DFT results

| Crystal | Symmetry | System | Method | Remark | Result |
|---|---|---|---|---|---|
| CsK2Au2 | Cmc21 | (100) surface, 10.3 Å film | HSE12s | - | density of electronic states g(E) within roughly 0.2 eV on either side of the Fermi level 0.475 states/eV per atom |
| Y2Ni3 | Cmce | (110) surface, 8.8 Å film | PBEsol | - | density of electronic states g(E) within roughly 0.2 eV on either side of the Fermi level 0.819 states/eV per atom |
| ordered MgZr0.5Ti0.5 | P4mm | (110) facet, film thickness 10.5 Å | SCAN+rVV10 | - | density of electronic states g(E) within roughly 0.2 eV on either side of the Fermi level 1.124 states/eV per atom |
| Pt2CuZn | R-3m | (11-20) facet, film thickness 4.1 Å | HSE06 | - | density of electronic states g(E) within roughly 0.2 eV on either side of the Fermi level 0.493 states/eV per atom |
| ZrIrP | Pnma | (100) facet, film thickness 9.7 Å | r²SCAN | - | density of electronic states g(E) within roughly 0.2 eV on either side of the Fermi level 0.342 states/eV per atom |
| BaPtPdIn2 | P4/nmm | (100) facet, film thickness 4.7 Å | WC | doubtful | density of electronic states g(E) within roughly 0.2 eV on either side of the Fermi level 0.458 states/eV per atom |
| In3AsS2 | Immm | (100) surface, 7.9 Å film | HSE06 | - | density of electronic states g(E) within roughly 0.2 eV on either side of the Fermi level 0.133 states/eV per atom |
| LaPd4In2 | I4/mmm | (101) facet, film thickness 13.1 Å | optB86b-vdW | - | density of electronic states g(E) within roughly 0.2 eV on either side of the Fermi level 0.492 states/eV per atom |
| Ag4Sn | I4/m | (101) surface, 7.1 Å film | LDA | - | density of electronic states g(E) within roughly 0.2 eV on either side of the Fermi level 0.395 states/eV per atom |
| MgAg2Cu | - | (110) film, about 11 Å thick, with Au for the outermost Ag | LDA | - | density of electronic states g(E) within roughly 0.2 eV on either side of the Fermi level 0.299 states/eV per atom |
| ZrTiTe3 | P21/m | (010) facet, film thickness 9.5 Å | vdW-DF3-opt2 | - | density of electronic states g(E) within roughly 0.2 eV on either side of the Fermi level 0.580 states/eV per atom |
| SrMg2PtIn | I4mm | (100) surface, 13.1 Å film | WC | - | density of electronic states g(E) within roughly 0.2 eV on either side of the Fermi level 0.556 states/eV per atom |
| SrMgAgSn2 | I-4m2 | (100) facet, film thickness 11.5 Å | BEEF-vdW | - | density of electronic states g(E) within roughly 0.2 eV on either side of the Fermi level 0.330 states/eV per atom |
| BaYb2NiO5 | - | (100) thin film, ca. 7 Å thick, outermost nickel exchanged for platinum | PBEsol | doubtful | density of electronic states g(E) within roughly 0.2 eV on either side of the Fermi level 2.006 states/eV per atom; DOS spin polarization near EF -91.99 % |
| Y4Au3Zn | P4/mmm | (110) surface, 5.0 Å film | r²SCAN | - | density of electronic states g(E) within roughly 0.2 eV on either side of the Fermi level 0.969 states/eV per atom |
| TiIrCuAl | F-43m | (110) facet, film thickness 8.5 Å | r2SCAN+D3(BJ)-ATM | - | density of electronic states g(E) within roughly 0.2 eV on either side of the Fermi level 0.670 states/eV per atom |